We ran RPBE on rescaled r2SCAN geometries on cleavage along a (0001) plane doped with Nb at Ru sites in ruthenium metal (P63/mmc, #194) (1 Nb per 4 primitive in-plane unit cells (planar density 3.95 × 10¹⁴ cm⁻²), electrically neutral cell, fracture plane between layers initially 2.13 Å apart) (remark: not checked against measurements) and found that its change in rigid work of separation per Nb atom relative to the pure crystal is -0.08 eV, its critical stress σc for rigid cleavage, estimated at the r²SCAN peak-stress opening is 33.7 GPa and its relative change in peak traction compared with the pure crystal, estimated at the r2SCAN peak opening is -3.4 %.